Simulation summary

| Formula | Symmetry | Functional | Result |
|---|---|---|---|
| BaV13O18 | P1 | r2SCAN+U shifted to the HSE06 gap | refractive index at long wavelengths 2.74; electronic permittivity 7.49; refractive index at 589 nm 2.25; birefringence at long wavelengths 0.763; birefringence at 589 nm 1.412; onset of direct absorption at 1 per μm 1.38 eV |
| Ca2TeAt2 | P-3m1 | r2SCAN+rVV10 shifted to the HSE06 gap | refractive index at long wavelengths 2.22; electronic permittivity 4.92; refractive index at 589 nm 2.34; birefringence at long wavelengths 0.010; birefringence at 589 nm 0.017; Abbe number 13 |